Calculated properties

Within PBEsol on HSE06 geometries, Au on the Mg site in magnesium oxide (charge +2, spin 1/2, about D4h symmetry, nucleus: O with 1 Au at 2.02 Å and 5 Mg at 2.15 to 2.26 Å, 2.02 Å from the atom with the most spin, mean of 4 alike) is found to have an isotropic hyperfine parameter a for ¹⁷O of -8.33 MHz, an anisotropic part b of the ¹⁷O hyperfine interaction (A∥ = a_iso + 2b) of -4.91 MHz, a nuclear quadrupole coupling constant of ¹⁷O of -8.27 MHz and a net unpaired spin inside the atomic Voronoi polyhedron of 0.026 electrons.
Si on the Y site in cubic yttrium oxide (charge +2, spin 1/2, on the Y site with 6 O at a mean 2.28 Å, about C1 symmetry, nucleus: O with 3 Y at 2.23 to 2.34 Å, with the most spin) was studied in r2SCAN on HSE06 geometries, where its nuclear quadrupole coupling constant of ¹⁷O equals -12.8 MHz and its net unpaired spin inside the atomic Voronoi polyhedron equals 0.736 electrons.
Within ωB97M-V//r2SCAN+rVV10, the reaction In(CH3COO)* + F* + CH3COOH(g) → In(CH3COO)2* + HF(g) at a top In atom (originally bonded to 3 O and 3 F) on fluorinated In2O3(111) surface of the bixbyite phase at a F coverage of 3.4 nm⁻² (A = 1.78 nm² per surface cell) (remark: not checked against measurements; a state may be metastable) is found to have a reaction energy of ligand uptake of -0.19 eV.
Within G0W0@ωB97X-D3(BJ)//ωB97X-D3(BJ), gaseous AlCpMe2 (name: (cyclopentadienyl)dimethylaluminium) is found to have a BE of occupied level 1 (levels counted from the highest, degeneracies grouped) of 8.3 eV.
An O atom (bonded to 4 In; 2.96 Å from the defect) at an O vacancy (charge +2; the missing O was bonded to 3 In and 1 Ga; nearest metals In at 2.2 Å, Ga at 2.2 Å, In at 2.3 Å, In at 2.5 Å and In at 3.3 Å) in non-crystalline In-Ga oxide of metal composition In:Ga = 3:1 was studied in LAK on r2SCAN geometries (remark: such values missed their lab check; a learned potential made the glass; the structure isn't a minimum in HSE06), where its NQCC C_Q for ¹⁷O equals 2.67 MHz.
Within rev-vdW-DF2, the band of the Ge-H stretch of GeH2 bonded to Ge (the lower in wavenumber of 2 such; one mode per cell) at the reacting site after the step Ge2H6(g) → Ge2H5* + H* (at the two atoms of one dimer (bare Si and bare Ge)) on clean Si(001)-2×1 (2.4 nm² cell) (remark: the product may have lower forms) is found to have an average length of the stretching bonds of 1.549 Å.
A surface O atom (bonded to Si, and to B of the adsorbate; 0.1 Å below the adsorbate-free surface's top heavy atom; one of 2 alike) beside the adsorbed product of the step O-H* + O-BCl2* → (O)2BCl* + HCl (earlier: BCl3 binds at O-H and loses Cl as HCl) on SiO2(101) (α-cristobalite, single SiOH: 4.9 nm⁻²) (coverage 0.61 × 10¹⁴ cm⁻²) was studied in r2SCAN+rVV10 (remark: the product may have lower forms), where its d_O-Si equals 1.64 Å and its O–B(ads) bond length equals 1.36 Å.
Within ωB97X-D3(BJ), the product complex of the gas-phase ligand exchange GaF3 + BBr3 → GaBrF2 + BBr2F (singlet) is found to have an entropy minus the summed entropies of the isolated reactants, all at 1 bar and 298 K of -130.1 J/(mol K) and a total Hirshfeld charge of the reactant 1 fragment of -0.08 e.
An O atom (bonded to 4 Zn; 3.93 Å from the defect) at an O vacancy with one H 3.0 Å away (charge -1; as H on metal; the missing O was bonded to 1 Ga and 2 Zn; the metals nearest to the vacant site are Ga at 1.6 Å, Zn at 1.7 Å, Zn at 2.0 Å, Zn at 3.0 Å and Zn at 3.2 Å) in amorphous 5:1:3 indium-gallium-zinc oxide was studied in HSE06 on r2SCAN geometries (remark: such values missed their lab check; a learned potential made the glass; it may ionize in a larger cell; metals trap two of the electrons, and in HSE06 such forms are almost never as stable as charge +1), where its NQCC C_Q for ¹⁷O equals 3.24 MHz.
the reaction Al(CH3)Cl* → Al(CH3)* + Cl* on Al/Cu-terminated η2-CuAl(001) (axes b < c < a) was studied in rev-vdW-DF2, where its stretched Al-Cl bond length in the TS geometry (bond breaking) equals 3.13 Å, its magnitude of the imaginary vibrational wavenumber at the saddle point, slab kept rigid equals 64 cm^-1 and its E_ZPE(TS) − E_ZPE(IS) equals -0.02 eV.
Ag on the Hf site in baddeleyite-type hafnium oxide (charge +1, atom: O with 3 Hf at 2.06 to 2.12 Å, 2.8 Å from the defect) was studied in DFT-r2SCAN, where its ground-state Bader charge of O equals -1.29 e and its O Bader charge variation ΔQ with respect to the perfect lattice equals 0.06 e.
Within rev-vdW-DF2, 1,3-cyclohexadiene adsorbed on Ir(100) (chd: 1,3-cyclohexadiene) (remark: this method missed its lab check) is found to have an energy of adsorption (negative = exothermic) of -2.98 eV and a formation energy ΔE_f with respect to gaseous CH4 and H2 of 3.57 eV.